Simulation summary

- B2 FeSi, +2% equibiaxial strain in (001): TPSS (remark: doubtful) mean Fermi velocity 1.704 10⁵ m/s
- AgPd (space group Pm-3m, No. 221): sX-LDA mean Fermi velocity 13.75 10⁵ m/s
- PtB (space group P4/nmm): rSCAN (remark: doubtful: the k-mesh, or the interpolation on it, may be too coarse) mean Fermi velocity 4.841 10⁵ m/s
- InAuNiPd (space group Pmmm, No. 47), -3% equibiaxial strain in (001): HSE03 (remark: doubtful) mean Fermi velocity 6.312 10⁵ m/s
- Zn2ZrTi (space group Fm-3m, No. 225): HSE (remark: doubtful) mean Fermi velocity 3.241 10⁵ m/s
- ZnNiSc2 (space group P4/mmm, No. 123): AM05 (remark: doubtful) mean Fermi velocity 4.194 10⁵ m/s
- MnCrNb2 (space group Fm-3m, No. 225): LDA (remark: doubtful) mean Fermi velocity 4.097 10⁵ m/s
- AuY (space group P6_3/mmc, No. 194): HSE (remark: doubtful) mean Fermi velocity 5.707 10⁵ m/s
- YLa2Ag (space group P4/mmm, No. 123): r²SCAN (remark: doubtful) mean Fermi velocity 2.907 10⁵ m/s
- PtCu3 (space group Pm-3m), at 3 GPa: SCAN (remark: doubtful) mean Fermi velocity 5.731 10⁵ m/s
- AgTiZr2 (space group P4/mmm, No. 123), lattice fixed to that of Zr2TiCu: MS1 (remark: doubtful) mean Fermi velocity 2.968 10⁵ m/s
- GaInAg2 (space group P4/mmm, No. 123), lattice fixed to that of Mg2InGa: rVV10 (remark: doubtful) mean Fermi velocity 9.802 10⁵ m/s
- BiIn (space group P4/nmm, No. 129), shear strain of +2.25% between the [100] and [001] directions: HLE17 mean Fermi velocity 6.477 10⁵ m/s
- Au2RhSc (space group P4/mmm, No. 123): AM05 (remark: doubtful) mean Fermi velocity 4.512 10⁵ m/s
- Ni2RhTa (space group I4/mmm, No. 139): HSE mean Fermi velocity 3.921 10⁵ m/s
- Ta2SiGe (space group Amm2, No. 38): LAK (remark: doubtful) mean Fermi velocity 5.338 10⁵ m/s